formula  system  functional  remark  result
InGaZnO4 (amorphous, low density, 5.24 g/cm³)  In atom (neighbours O at 2.04, 2.11, 2.13, 2.27 and 2.35 Å; nearest metal Zn at 2.83 Å; 4.79 Å from the defect) at an O vacancy (charge +1; the missing O was bonded to 2 Ga and 2 Zn; nearest metals Ga at 1.7 Å, Zn at 2.1 Å, Zn at 2.3 Å, Ga at 2.6 Å and Zn at 3.5 Å)  LAK on r2SCAN geometries  a learned potential made the glass; the structure isn't a minimum in HSE06; this form is never the stable one in HSE06  s contribution to the local spin moment in the PAW sphere 0.003 electrons; n_p↑ − n_p↓ within the atomic PAW sphere 0.001 electrons; atomic d spin population ρ_d within the PAW radius 0.000 electrons
amorphous In-Ga-Zn-O (In:Ga:Zn = 4:1:1)  In atom (neighbours O at 2.05, 2.14, 2.15, 2.17 and 2.19 Å; nearest metal In at 3.25 Å; 5.21 Å from the defect) at an O vacancy holding one H (charge 0; as H on metal; the missing O was bonded to 3 In and 1 Ga; nearest metals In at 2.1 Å, In at 2.4 Å, Ga at 2.6 Å, In at 3.0 Å and In at 3.0 Å)  LAK on r2SCAN geometries  a learned potential made the glass; this form is never the stable one in HSE06  s contribution to the local spin moment in the PAW sphere 0.002 electrons; n_p↑ − n_p↓ within the atomic PAW sphere 0.002 electrons; atomic d spin population ρ_d within the PAW radius 0.001 electrons
amorphous In-Ga-Zn oxide (In:Ga:Zn = 1:3:2)  Ga atom (neighbours O at 1.82, 1.85, 1.94 and 1.94 Å; nearest metal Zn at 2.94 Å; 7.2 Å from the defect) at an O vacancy (charge +1; the missing O was bonded to 2 Ga and 1 Zn; nearest metals Zn at 2.0 Å, Ga at 2.3 Å, Ga at 2.4 Å, Ga at 3.0 Å and In at 3.4 Å)  HSE06 on r2SCAN geometries  a learned potential made the glass; this form is never the stable one in HSE06  s contribution to the local spin moment in the PAW sphere 0.002 electrons; n_p↑ − n_p↓ within the atomic PAW sphere 0.002 electrons; atomic d spin population ρ_d within the PAW radius 0.000 electrons
amorphous In-Ga-Zn-O (In:Ga:Zn = 1:2:1)  Ga atom (neighbours O at 1.81, 1.84 and 1.86 Å; nearest metal Zn at 2.86 Å; 3.18 Å from the defect) with the most spin in its sphere at an O vacancy holding one H (charge 0; as H on metal; the missing O was bonded to 1 In, 1 Ga and 1 Zn; nearest metals Ga at 1.8 Å, In at 2.1 Å, Zn at 2.5 Å, Ga at 2.9 Å and Zn at 3.1 Å)  LAK on r2SCAN geometries  a learned potential made the glass; it may ionize in a larger cell; this form is never the stable one in HSE06  s contribution to the local spin moment in the PAW sphere 0.059 electrons; n_p↑ − n_p↓ within the atomic PAW sphere 0.080 electrons; atomic d spin population ρ_d within the PAW radius 0.014 electrons
amorphous Ga-Zn oxide (Ga:Zn = 1:1)  Ga atom (neighbours O at 1.80, 1.82 and 1.83 Å; nearest metal Ga at 3.06 Å; 1.78 Å from the defect) at an O vacancy (charge +1; the missing O was bonded to 3 Ga; nearest metals Ga at 1.8 Å, Ga at 2.0 Å, Ga at 2.1 Å, Zn at 3.3 Å and Zn at 3.6 Å)  DFT (r2SCAN)  a learned potential made the glass; this form is never the stable one in HSE06  s contribution to the local spin moment in the PAW sphere 0.012 electrons; n_p↑ − n_p↓ within the atomic PAW sphere 0.026 electrons; atomic d spin population ρ_d within the PAW radius 0.013 electrons
a-In-Ga-O (cation ratio In:Ga = 1:5)  Ga atom (neighbours O at 1.88, 1.89, 1.90, 1.95 and 2.01 Å; nearest metal Ga at 2.83 Å; 4.64 Å from the defect) at interstitial H (charge 0; as a hydroxyl; nearest metals Ga at 2.1 Å, Ga at 2.4 Å, In at 2.7 Å, Ga at 2.7 Å and Ga at 3.3 Å)  HSE06 on r2SCAN geometries  a learned potential made the glass; this form is never the stable one in HSE06  s contribution to the local spin moment in the PAW sphere 0.005 electrons; n_p↑ − n_p↓ within the atomic PAW sphere 0.004 electrons; atomic d spin population ρ_d within the PAW radius 0.002 electrons
a-Ga-Zn-O (cation ratio Ga:Zn = 5:1)  Ga atom (neighbours O at 1.90, 1.91 and 1.94 Å; H at 1.88 Å; nearest metal Zn at 2.77 Å; 1.88 Å from the defect) with the most spin in its sphere at an O vacancy holding one H (charge 0; as H on metal; the missing O was bonded to 3 Ga; nearest metals Ga at 1.8 Å, Ga at 1.9 Å, Ga at 2.8 Å, Ga at 2.9 Å and Zn at 3.4 Å)  DFT (r2SCAN)  a learned potential made the glass; the structure isn't a minimum in HSE06; this form is never the stable one in HSE06  s contribution to the local spin moment in the PAW sphere 0.095 electrons; n_p↑ − n_p↓ within the atomic PAW sphere 0.081 electrons; atomic d spin population ρ_d within the PAW radius 0.008 electrons
amorphous In-Ga-Zn-O (In:Ga:Zn = 1:3:6)  H atom (neighbours Zn at 1.66 Å (which has 3 O), Zn at 1.73 Å (3 O); nearest O at 2.52 and 2.53 Å) at interstitial H (charge 0; as H on metal; nearest metals Zn at 1.7 Å, Zn at 1.7 Å, Zn at 2.8 Å, Zn at 3.0 Å and Zn at 3.1 Å)  DFT (r2SCAN)  a learned potential made the glass; the structure isn't a minimum in HSE06; this form is never the stable one in HSE06  s contribution to the local spin moment in the PAW sphere 0.111 electrons
a-In-Zn-O (cation ratio In:Zn = 1:1)  In atom (neighbours O at 2.03, 2.12, 2.12, 2.35, 2.38 and 2.54 Å; nearest metal Zn at 3.15 Å; 4.85 Å from the defect) at an O vacancy (charge +1; the missing O was bonded to 4 In; nearest metals In at 1.9 Å, In at 2.2 Å, In at 2.7 Å, In at 2.7 Å and Zn at 3.1 Å)  LAK on r2SCAN geometries  a learned potential made the glass; it may ionize in a larger cell; this form is never the stable one in HSE06  s contribution to the local spin moment in the PAW sphere 0.002 electrons; n_p↑ − n_p↓ within the atomic PAW sphere 0.001 electrons; atomic d spin population ρ_d within the PAW radius 0.000 electrons
a-In-Ga-O (cation ratio In:Ga = 1:2)  In atom (neighbours O at 2.10, 2.11, 2.12, 2.18 and 2.29 Å; nearest metal Ga at 3.22 Å; 3.1 Å from the defect) at an O vacancy (charge +1; the missing O was bonded to 1 In and 2 Ga; nearest metals In at 2.1 Å, Ga at 2.3 Å, Ga at 2.4 Å, In at 3.1 Å and Ga at 3.5 Å)  DFT (r2SCAN)  a learned potential made the glass; this form is never the stable one in HSE06  s contribution to the local spin moment in the PAW sphere 0.005 electrons; n_p↑ − n_p↓ within the atomic PAW sphere 0.001 electrons; atomic d spin population ρ_d within the PAW radius 0.001 electrons
amorphous In-Ga-Zn-O (In:Ga:Zn = 2:2:1)  O atom (neighbours Ga at 1.88 Å (which has 4 O), Ga at 1.90 Å (5 O), Zn at 2.03 Å (5 O); H at 2.10 Å; 2.1 Å from the defect) at interstitial H (charge 0; as H on metal; nearest metals Zn at 1.7 Å, Ga at 1.9 Å, In at 2.9 Å, Ga at 3.1 Å and In at 3.1 Å)  HSE06 on r2SCAN geometries  a learned potential made the glass; the structure isn't a minimum in HSE06; this form is never the stable one in HSE06  s contribution to the local spin moment in the PAW sphere 0.007 electrons; n_p↑ − n_p↓ within the atomic PAW sphere 0.144 electrons
amorphous form of Ga2O3  H atom (neighbours Ga at 1.58 Å (which has 3 O), Ga at 1.73 Å (5 O); nearest O at 2.46 and 2.48 Å) at an O vacancy holding one H (charge 0; as H on metal; the missing O was bonded to 3 Ga; nearest metals Ga at 2.2 Å, Ga at 2.4 Å, Ga at 2.6 Å, Ga at 3.1 Å and Ga at 3.3 Å)  LAK on r2SCAN geometries  a learned potential made the glass; this form is never the stable one in HSE06  s contribution to the local spin moment in the PAW sphere 0.003 electrons
a-In-Ga-O (cation ratio In:Ga = 3:1)  O atom (neighbours Ga at 1.84 Å (which has 3 O), Ga at 1.92 Å (4 O), In at 2.26 Å (6 O); 2.2 Å from the defect) at an O vacancy (charge +1; the missing O was bonded to 1 In and 2 Ga; nearest metals Ga at 1.7 Å, In at 2.1 Å, Ga at 2.1 Å, Ga at 3.2 Å and In at 3.2 Å)  HSE06 on r2SCAN geometries  a learned potential made the glass; this form is never the stable one in HSE06  s contribution to the local spin moment in the PAW sphere 0.006 electrons; n_p↑ − n_p↓ within the atomic PAW sphere 0.060 electrons
amorphous In-Ga-Zn-O (In:Ga:Zn = 5:1:3)  Zn atom (neighbours O at 1.94, 2.01, 2.03 and 2.14 Å; nearest metal In at 2.71 Å; 2.43 Å from the defect) at an O vacancy holding one H (charge 0; as H on metal; the missing O was bonded to 2 In, 1 Ga and 1 Zn; nearest metals Ga at 2.0 Å, In at 2.1 Å, In at 2.2 Å, Zn at 2.4 Å and In at 3.4 Å)  LAK on r2SCAN geometries  a learned potential made the glass; this form is never the stable one in HSE06  s contribution to the local spin moment in the PAW sphere 0.011 electrons; n_p↑ − n_p↓ within the atomic PAW sphere 0.030 electrons; atomic d spin population ρ_d within the PAW radius 0.022 electrons
amorphous In-Ga-Zn-O (In:Ga:Zn = 5:1:6)  O atom (neighbours Zn at 1.96 Å (which has 4 O), In at 2.10 Å (4 O), In at 2.16 Å (6 O), Ga at 2.19 Å (5 O); 3.34 Å from the defect) at an O vacancy (charge +1; the missing O was bonded to 1 In and 3 Zn; nearest metals Zn at 1.8 Å, In at 2.0 Å, Zn at 2.5 Å, Zn at 2.8 Å and Zn at 3.7 Å)  LAK on r2SCAN geometries  a learned potential made the glass; it may ionize in a larger cell; this form is never the stable one in HSE06  s contribution to the local spin moment in the PAW sphere 0.007 electrons; n_p↑ − n_p↓ within the atomic PAW sphere 0.102 electrons
amorphous In-Ga-Zn oxide (In:Ga:Zn = 2:3:1)  O atom (neighbours Ga at 1.96 Å (which has 3 O), Zn at 1.97 Å (4 O), Ga at 2.03 Å (5 O), In at 2.19 Å (5 O); 2.45 Å from the defect) at an O vacancy (charge +1; the missing O was bonded to 1 In and 2 Ga; nearest metals Ga at 1.8 Å, In at 2.3 Å, Ga at 2.6 Å, Ga at 3.4 Å and Ga at 3.8 Å)  HSE06 on r2SCAN geometries  a learned potential made the glass; this form is never the stable one in HSE06  s contribution to the local spin moment in the PAW sphere 0.018 electrons; n_p↑ − n_p↓ within the atomic PAW sphere 0.061 electrons